Computed values

formula & case & method & remark & net spin on all the Re atoms [electrons] & net spin on all the Si atoms [electrons] \\
\hline
c-silicon & Re on a lattice site (Re_Si), 0 charge state, electron spin 1/2, approximately tetragonal (D2d) center & DD-PBE0 on HSE06 geometries & a mean over unlike nuclei or directions & 0.75 & 0.25 \\